With DFT (r2SCAN), we obtain for Rh6Bi3Te8Se (P1) (dopants close together) (remark: doubtful: the reference from which the result counts may be unsound) a defect pairing energy (negative when pairing is favourable) of 0.054 eV.

With PET-OMat-S (machine-learned potential), we obtain for Ti6O11Cl (Cm) (pair in the far arrangement) (remark: doubtful: the cell, or its vacuum, may be too small for this result) a defect pairing energy (negative when pairing is favourable) of 1.494 eV.

Calculations on Ga9TeSe5S3 (P31m) (close pair) with rVV10 yield a defect pairing energy (negative when pairing is favourable) of 0.074 eV.

With hybrid DFT (HSE06), we obtain for Sc25Cd2N27 (I4/mmm) (dopant pair: middle) (remark: doubtful: it includes the strain energy of another functional's geometry) a defect pairing energy (negative when pairing is favourable) of 0.024 eV.

Calculations on ReGe5N6O3 (P1) (pair in the far arrangement) with PET-OMat-S (machine-learned potential) yield a defect pairing energy (negative when pairing is favourable) of 0.098 eV.

With GFN1-xTB (tight binding), we obtain for Sn6Ge14As (P1) (pair in the far arrangement) a defect pairing energy (negative when pairing is favourable) of 0.141 eV.

Calculations on Na7PbLi8S8 (Cm) (far pair) with DFT (PBEsol) yield a defect pairing energy (negative when pairing is favourable) of -0.303 eV.

With optB86b-vdW, we obtain for Cd4GaP7 (P1) (dopants close together) (remark: doubtful: it includes the strain energy of another functional's geometry) a defect pairing energy (negative when pairing is favourable) of -0.064 eV.

With DFT-LDA, we obtain for Ta9VMo6 (P4mm) (dopant pair: middle) (remark: doubtful: it includes the strain energy of another functional's geometry) a defect pairing energy (negative when pairing is favourable) of -0.032 eV.

Calculations on Li5PbNb2O8 (P2) (dopant pair: middle) with DFT (r2SCAN) (remark: doubtful: the cell, or its vacuum, may be too small for this result) yield a defect pairing energy (negative when pairing is favourable) of -0.709 eV.

With GFN1-xTB (tight binding), we obtain for Si6Ge5S (P3m1) (pair in the far arrangement) (remark: doubtful: this method may have relaxed the cell to another structure than the given one) a defect pairing energy (negative when pairing is favourable) of 0.686 eV.

Calculations on CdAg5Al10 (Imm2) (dopant pair: middle) with SCAN+rVV10 (remark: doubtful: it includes the strain energy of another functional's geometry) yield a defect pairing energy (negative when pairing is favourable) of -0.050 eV.

With LAK, we obtain for Mg7PbGe4 (Imm2) (dopant pair: middle) (remark: doubtful: it includes the strain energy of another functional's geometry) a defect pairing energy (negative when pairing is favourable) of -0.820 eV.

With hybrid DFT (HSE06), we obtain for Au2Ag2GaSn7 (Cm) (dopants close together) (remark: doubtful: it includes the strain energy of another functional's geometry) a defect pairing energy (negative when pairing is favourable) of -0.052 eV.

Calculations on Hf2Zr4Nb2CN7 (C2/m) (close pair) with hybrid DFT (HSE06) (remark: doubtful: it includes the strain energy of another functional's geometry) yield a defect pairing energy (negative when pairing is favourable) of 0.091 eV.

With DFT (r2SCAN), we obtain for Zr2Pt4S6AsSe5 (Cm) (close pair) (remark: doubtful: it includes the strain energy of another functional's geometry) a defect pairing energy (negative when pairing is favourable) of -0.381 eV.